Computed values

| crystal | case | functional | remark | result |
|---|---|---|---|---|
| unsupported (001) nanosheet comprising 6 cationic layers of m-HfO2 (P21/c) | 26 Å² surface cell, 2 × (one O swapped for 2 F) on each of the top and bottom faces | one-shot HSE06 on r²SCAN+rVV10 orbitals and geometries | this method missed its lab check; the k-mesh can miss a band edge | bulk-referenced ionization potential (average of the two surfaces) 10.23 eV |
| a free-standing (100) film of 6 cation layers cut from polar orthorhombic (Pca21) ZrO2 | polar axis c, with 1 × (3 O replaced by 2 N) on each face per 26 Å² cell | r²SCAN+rVV10 | the same calculation in HSE06 missed its lab check; the k-mesh can miss a band edge | bulk-based ionization potential (IP) of the surface with higher E_vac 7.57 eV; IE from the bulk valence band edge (lower-E_vac face) 7.53 eV |